Calculated properties

With r2SCAN meta-GGA, we obtain for Al2MgO4 (Fd-3m) (spinel-type structure, tensile loading in the [110] direction, remaining stresses relaxed to zero) a strain energy at 15% tensile strain of 128.9 meV per atom. Calculations on AlRh (Pm-3m) (under uniaxial tension along [111], all other stress components relaxed) with r2SCAN meta-GGA yield a strain energy at 1% tensile strain of 1.2 meV per atom, a strain energy at 2.5% tensile strain of 7.3 meV per atom, a strain energy at 5% tensile strain of 26.5 meV per atom, a strain energy at 7.5% tensile strain of 54.4 meV per atom, a strain energy at 10% tensile strain of 88.5 meV per atom and a strain energy at 12.5% tensile strain of 127.0 meV per atom. With r2SCAN meta-GGA, we obtain for Ni2Si (Pnma) (Co2Si prototype, b < a < c setting, pure shear stress on (010) along [100], other strains free to relax) an E_strain at shear strain γ = 13.1% of 38.2 meV per atom, an E_strain at shear strain γ = 14% of 42.1 meV per atom, an E_strain at shear strain γ = 15.8% of 49.6 meV per atom and an E_strain at shear strain γ = 17.5% of 57.0 meV per atom. With r2SCAN meta-GGA, we obtain for AlNi (Pm-3m) (under (112)[11-1] shear, all other stress components relaxed) an E_strain at shear strain γ = 1.4% of 0.4 meV per atom, an E_strain at shear strain γ = 3.5% of 2.6 meV per atom, an E_strain at shear strain γ = 7% of 11.4 meV per atom and an E_strain at shear strain γ = 10.5% of 27.0 meV per atom. With r²SCAN+rVV10, we obtain for MoS2 (P63/mmc) (2H polytype, in tension along [0001], other stresses relaxed) a strain energy at 11.3% tensile strain of 17.2 meV per atom, a strain energy at 11.9% tensile strain of 18.4 meV per atom, a strain energy at 12.5% tensile strain of 19.5 meV per atom, a strain energy at 13.1% tensile strain of 20.8 meV per atom, a strain energy at 13.8% tensile strain of 22.0 meV per atom and a strain energy at 15% tensile strain of 24.4 meV per atom. With r2SCAN meta-GGA, we obtain for CdTe (F-43m) (in tension along [211], other stresses relaxed) a strain energy at 15% tensile strain of 92.5 meV per atom, a strain energy at 17.5% tensile strain of 122.2 meV per atom, a strain energy at 19% tensile strain of 141.3 meV per atom, a strain energy at 20% tensile strain of 153.2 meV per atom, a strain energy at 21.2% tensile strain of 168.4 meV per atom and a strain energy at 22.5% tensile strain of 182.8 meV per atom. Calculations on BAs (F-43m) (in shear on (110) along [1-10], other stresses relaxed) with r2SCAN meta-GGA yield an E_strain at shear strain γ = 1.4% of 0.9 meV per atom, an E_strain at shear strain γ = 3.5% of 5.8 meV per atom, an E_strain at shear strain γ = 7% of 23.1 meV per atom, an E_strain at shear strain γ = 10.5% of 51.8 meV per atom, an E_strain at shear strain γ = 14% of 91.3 meV per atom and an E_strain at shear strain γ = 17.5% of 140.6 meV per atom. With r2SCAN meta-GGA, we obtain for NbC (Fm-3m) (in tension along [110], other stresses relaxed) (remark: past the first instability in r2SCAN) a strain energy at 25% tensile strain of 597.2 meV per atom, a strain energy at 27.5% tensile strain of 680.8 meV per atom, a strain energy at 30% tensile strain of 766.9 meV per atom, a strain energy at 32.5% tensile strain of 854.9 meV per atom, a strain energy at 35% tensile strain of 944.3 meV per atom and a strain energy at 37.5% tensile strain of 1034.6 meV per atom. Calculations on an ordered alloy formed by replacing 1 out of every 16 Mo atoms with Hf in Mo (Im-3m) (charge-neutral Mo15Hf cell with Pm-3m symmetry, uniaxial tensile loading along [100], all other stress components relaxed to zero) with r2SCAN meta-GGA yield a strain energy at 13.4% tensile strain of 240.5 meV per atom, a strain energy at 15% tensile strain of 284.6 meV per atom and a strain energy at 17.5% tensile strain of 349.5 meV per atom. Calculations on ZrC (Fm-3m) (under uniaxial tension along [110], all other stress components relaxed) with r2SCAN meta-GGA (remark: past the first instability in r2SCAN) yield a strain energy at 15% tensile strain of 288.8 meV per atom, a strain energy at 17.5% tensile strain of 375.1 meV per atom, a strain energy at 20% tensile strain of 467.2 meV per atom, a strain energy at 22.5% tensile strain of 563.7 meV per atom, a strain energy at 25% tensile strain of 663.2 meV per atom and a strain energy at 27.5% tensile strain of 764.4 meV per atom. Calculations on SnAu (P6_3/mmc) (NiAs-type, (10-10)[-12-10] shear, other stress components relaxed) with r2SCAN meta-GGA yield an E_strain at shear strain γ = 1.4% of 0.2 meV per atom, an E_strain at shear strain γ = 3.5% of 1.5 meV per atom, an E_strain at shear strain γ = 7% of 5.3 meV per atom, an E_strain at shear strain γ = 10.5% of 11.5 meV per atom, an E_strain at shear strain γ = 14% of 20.4 meV per atom and an E_strain at shear strain γ = 17.5% of 31.9 meV per atom. With r2SCAN meta-GGA, we obtain for Al2Pt (Fm-3m) (CaF2 prototype, tensile axis ∥ [221], all other σij = 0) (remark: past the first instability in r2SCAN) a strain energy at 12.5% tensile strain of 94.7 meV per atom, a strain energy at 15% tensile strain of 129.2 meV per atom, a strain energy at 17.5% tensile strain of 166.8 meV per atom, a strain energy at 18.8% tensile strain of 186.0 meV per atom, a strain energy at 20% tensile strain of 205.2 meV per atom and a strain energy at 22.5% tensile strain of 244.9 meV per atom. Calculations on Co (P6_3/mmc) (under uniaxial tension along [10-11], all other stress components relaxed) with DFT (PBEsol) yield a strain energy at 8.8% tensile strain of 54.4 meV per atom and a strain energy at 10% tensile strain of 50.2 meV per atom. With r2SCAN meta-GGA, we obtain for SiC (P63mc) (6H polytype, in tension along [0001], other stresses relaxed) a strain energy at 1% tensile strain of 1.8 meV per atom, a strain energy at 2.5% tensile strain of 11.0 meV per atom, a strain energy at 5% tensile strain of 42.2 meV per atom, a strain energy at 7.5% tensile strain of 90.6 meV per atom, a strain energy at 10% tensile strain of 152.6 meV per atom and a strain energy at 12.5% tensile strain of 224.2 meV per atom. Calculations on InAs (F-43m) ([110] compression with full transverse and shear relaxation) with r2SCAN meta-GGA (remark: past the first instability in r2SCAN) yield an energy increase ΔE over the unstrained state at 14% compressive strain of 170.9 meV per atom, an energy increase ΔE over the unstrained state at 16% compressive strain of 229.1 meV per atom, an energy increase ΔE over the unstrained state at 18% compressive strain of 294.9 meV per atom, an energy increase ΔE over the unstrained state at 19% compressive strain of 328.9 meV per atom and an energy increase ΔE over the unstrained state at 20% compressive strain of 360.9 meV per atom. Calculations on ScAl3 (Pm-3m) (L1_2 structure, equibiaxial tension in the (111) plane with equal in-plane strains, free along the normal) with r2SCAN meta-GGA (remark: past the first instability in r2SCAN) yield an E_strain at 24% biaxial strain of 623.3 meV per atom and an E_strain at 26% biaxial strain of 689.3 meV per atom. With r²SCAN+rVV10, we obtain for WS2 (P6_3/mmc) (2H, (0001)[1-100] shear, all other stress components relaxed) an E_strain at shear strain γ = 1.4% of 0.2 meV per atom, an E_strain at shear strain γ = 2.4% of 0.5 meV per atom, an E_strain at shear strain γ = 3% of 0.8 meV per atom, an E_strain at shear strain γ = 3.5% of 1.0 meV per atom, an E_strain at shear strain γ = 4.4% of 1.6 meV per atom and an E_strain at shear strain γ = 5.2% of 2.1 meV per atom. Calculations on an ordered alloy formed by replacing 1 out of every 8 Ti atoms with Cr in TiN (Fm-3m) (neutral Ti7CrN8 cell of symmetry Fm-3m, in tension along [100], other stresses relaxed) with r2SCAN meta-GGA (remark: the structure may change to another form before the highest stress; the magnetic moment jumps along the path) yield a strain energy at 7.5% tensile strain of 67.4 meV per atom, a strain energy at 10% tensile strain of 101.8 meV per atom, a strain energy at 12.5% tensile strain of 138.1 meV per atom, a strain energy at 15% tensile strain of 176.8 meV per atom, a strain energy at 17.5% tensile strain of 216.8 meV per atom and a strain energy at 20% tensile strain of 256.9 meV per atom. Calculations on TiSi2 (P6_222) (C40, [-12-1-3](11-21) shear, all other σij = 0) with r2SCAN meta-GGA yield an E_strain at shear strain γ = 1.4% of 1.1 meV per atom, an E_strain at shear strain γ = 3.5% of 6.6 meV per atom, an E_strain at shear strain γ = 7% of 25.8 meV per atom, an E_strain at shear strain γ = 10.5% of 56.0 meV per atom, an E_strain at shear strain γ = 14% of 94.2 meV per atom and an E_strain at shear strain γ = 17.5% of 136.8 meV per atom. With r2SCAN meta-GGA, we obtain for RuO2 (P42/mnm) (rutile-type structure, in tension along [100], other stresses relaxed) (remark: run without spin, though a magnetic state lies lower at the highest stress; past the first instability in r2SCAN) a strain energy at 32.5% tensile strain of 489.8 meV per atom. With r2SCAN meta-GGA, we obtain for BaZrO3 (Pm-3m) (cubic perovskite structure, in tension along [111], other stresses relaxed) (remark: past the first instability in r2SCAN) a strain energy at 22.5% tensile strain of 410.1 meV per atom, a strain energy at 25% tensile strain of 492.5 meV per atom, a strain energy at 27.5% tensile strain of 579.8 meV per atom, a strain energy at 30% tensile strain of 671.6 meV per atom, a strain energy at 32.5% tensile strain of 767.5 meV per atom and a strain energy at 35% tensile strain of 866.9 meV per atom. Calculations on an ordered alloy formed by replacing 1 out of every 8 In atoms with Mg in InP (F-43m) (cell formula In7MgP8, SG F-43m, charge 0, shear plane (111), shear direction [11-2], other σij = 0) with r2SCAN meta-GGA yield an E_strain at shear strain γ = 21% of 58.8 meV per atom, an E_strain at shear strain γ = 24.5% of 77.7 meV per atom, an E_strain at shear strain γ = 28% of 98.1 meV per atom, an E_strain at shear strain γ = 31.5% of 119.8 meV per atom, an E_strain at shear strain γ = 35% of 142.4 meV per atom and an E_strain at shear strain γ = 36.8% of 153.9 meV per atom.